DFT results

1. the reaction AlH3(N(CH3)3)* → AlH2(N(CH3)3)* + H* on Al-terminated RuAl(100) precovered with 3.1 (Cp) per nm², 1.61 nm² cell: rev-vdW-DF2 Al-H bond length in the transition state (breaking bond) 2.60 Å, magnitude of the imaginary vibrational wavenumber at the saddle point, slab kept rigid 898 cm-1, q$_{Bader}$(ads) at the TS -1.12 e, ΔZPE‡ (forward) -0.10 eV